Calculated properties

## thermal ALD MoSi2 from MoI4 + SiH3N(CH3)2 (in that order) on Mo/Si-terminated tetragonal MoSi2(110), doses: 10 Pa for 2 s then 100 Pa for 10 s, with 5 s purges
a mean-field microkinetic model on optB88-vdW//rev-vdW-DF2 (worse than guessing on published processes) results
remark: this model missed its lab check; growth from the precursor alone may be false; some by-products' volatility is assumed; saturation is unsure, as dense layers rebuild the surface; self-limited growth, with solid C favoured
net per-cycle Mo growth at 400 °C: 4.1 atoms/nm²
net per-cycle Si growth at 400 °C: 8.2 atoms/nm²